r²SCAN gives La2Pd6Ga [R-3m, No. 166] a CIE 1976 lightness of 77, a CIELAB a* of -2, a b* coordinate in CIELAB colour space of 0.00 and a CIELAB chroma C* of 2.
r²SCAN predicts that VRh4Pt4 [I4/mmm, No. 139] has a CIE 1976 lightness of 90, a CIELAB a* of 0.00, a b* coordinate in CIELAB colour space of 2 and a CIELAB chroma C* of 2.
r²SCAN gives LaIr3Pd2 [P6/mmm] a CIE 1976 lightness of 85, a CIELAB a* of -2, a b* coordinate in CIELAB colour space of 5 and a CIELAB chroma C* of 6.
r²SCAN gives MgHf2ZrN4 [Imma, No. 74] a CIE 1976 lightness of 77, a CIELAB a* of 0.00, a b* coordinate in CIELAB colour space of 73 and a CIELAB chroma C* of 73.
r²SCAN gives BaRuGa2Al [P4/mmm, No. 123] a CIE 1976 lightness of 72, a CIELAB a* of -2, a b* coordinate in CIELAB colour space of 1 and a CIELAB chroma C* of 3.
r²SCAN gives YAu2ZnGa2 [P-3m1, No. 164] a CIE 1976 lightness of 78, a CIELAB a* of 3, a b* coordinate in CIELAB colour space of 7 and a CIELAB chroma C* of 8.
r²SCAN gives V3W4Mo [P4/mmm, No. 123] a CIE 1976 lightness of 80, a CIELAB a* of 2, a b* coordinate in CIELAB colour space of 1 and a CIELAB chroma C* of 2.
r²SCAN gives HfNi2P2 [P-3m1, No. 164] a CIE 1976 lightness of 71, a CIELAB a* of -1, a b* coordinate in CIELAB colour space of 3 and a CIELAB chroma C* of 3.
r2SCAN+rVV10 gives TaSe3 [P21/m] a CIE 1976 lightness of 66, a CIELAB a* of 5, a b* coordinate in CIELAB colour space of 7 and a CIELAB chroma C* of 9.
r²SCAN predicts that YPd2O4 [I41/a, No. 88] has a CIE 1976 lightness of 51, a CIELAB a* of -3, a b* coordinate in CIELAB colour space of -15 and a CIELAB chroma C* of 15.
r²SCAN predicts that Sc6TeSe5 [C2/m, No. 12] has a CIE 1976 lightness of 66, a CIELAB a* of 16, a b* coordinate in CIELAB colour space of 45 and a CIELAB chroma C* of 48.
r²SCAN predicts that BaMg3Ag [P21/m, No. 11] has a CIE 1976 lightness of 86, a CIELAB a* of 0.00, a b* coordinate in CIELAB colour space of 1 and a CIELAB chroma C* of 1.
r2SCAN+rVV10 predicts that Ag2MgAlTe4 [I-4, No. 82] has a CIE 1976 lightness of 47, a CIELAB a* of 2, a b* coordinate in CIELAB colour space of -12 and a CIELAB chroma C* of 12.
r²SCAN gives Ti2NiIr [Fmmm, No. 69] a CIE 1976 lightness of 74, a CIELAB a* of 2, a b* coordinate in CIELAB colour space of -6 and a CIELAB chroma C* of 6.
r²SCAN gives ordered Hf0.75Ti0.25 [Pmm2, No. 25] a CIE 1976 lightness of 82, a CIELAB a* of -3, a b* coordinate in CIELAB colour space of 3 and a CIELAB chroma C* of 4.
r²SCAN gives Ce2NiN2 [I4/mmm, No. 139] a CIE 1976 lightness of 74, a CIELAB a* of -2, a b* coordinate in CIELAB colour space of 9 and a CIELAB chroma C* of 9.